bare Ru(0001), inhibitor layer of dichlorodimethylsilane (bound by SiMe2Cl2 → SiC2H5Cl2* + ½ H2), 1.57 nm² cell by rev-vdW-DF2//r²SCAN+rVV10 (remark: r2SCAN+rVV10 missed its lab check on layers' densities and losses; a denser layer of further products may form; a molecule has in effect broken) -> coverage-dependent reaction energy per added molecule (1.9 to 2.5 molecules per nm²) -0.55 eV